## Ag₂BeSnTe₄ (#82)
HSE06 results
calculated E_gap: 1.10 eV

## Sr₁₆ZrSi₇O₃₂ (#1), ISPIN = 1
r²SCAN0 results
calculated E_gap: 7.20 eV